According to r2SCAN+U, CoAcNaO$_{4}$ in P2$_{1}$/m, #11 has a hole mass along the b-axis of 18 m0 and an effective hole mass along a direction tilted 2° from the c axis of 19 m0.
At the r2SCAN+rVV10 level, C14H20Cl4N2O4U in P-1 shows a hole effective mass along a direction 14° from [10$\bar{1}$] of 15 m0.
At the r2SCAN+rVV10 level, K9BiP4S16 in P21212 shows a hole effective mass along [100] of 2.4 m0, a hole mass along the b-axis of 5.3 m0 and a m$_{h}$* along c of 16 m0.
According to r2SCAN+rVV10, UFeBa$_{3}$Se$_{6}$ in R$\bar{3}$c, #167 has a m$_{h}$* along c of 12 m0.